Simulation summary

isolated Mg(ads) at step B (triangular microfacet) of Au(111); transition-state theory on r²SCAN+rVV10 (remark: this method missed its lab check on barriers; the prefactor is assumed, and may be tenfold off; only a scale, as the barrier is under 3 kT); step-down rate per path via exchange with a step-edge atom at 25 °C: 1.8e+11 s⁻¹; step-down rate per path via exchange with a step-edge atom at 100 °C: 3e+11 s⁻¹; step-down rate per path via exchange with a step-edge atom at 250 °C: 5.1e+11 s⁻¹; step-down rate per path via exchange with a step-edge atom at 400 °C: 6.9e+11 s⁻¹
single Pt atom adsorbed at an A-type, square-microfaceted step of Cu(111); transition-state theory on RPBE with r²SCAN+rVV10's prefactor (remark: the same calculation in r2SCAN+rVV10 missed its lab check on barriers; the adatom is metastable, as it's lower once it enters or rearranges the surface; the prefactor is assumed, and may be tenfold off); step-down rate per path via exchange with a step-edge atom at 25 °C: 8.1e+09 s⁻¹; step-down rate per path via exchange with a step-edge atom at 100 °C: 2.3e+10 s⁻¹
isolated Sb(ads) at step B (triangular microfacet) of Ag(111); transition-state theory on r²SCAN+rVV10 (remark: this method missed its lab check on barriers; the prefactor is assumed, and may be tenfold off; only a scale, as the barrier is under 3 kT); step-down rate per path via exchange with a step-edge atom at 100 °C: 1.4e+11 s⁻¹; step-down rate per path via exchange with a step-edge atom at 250 °C: 3e+11 s⁻¹; step-down rate per path via exchange with a step-edge atom at 400 °C: 4.4e+11 s⁻¹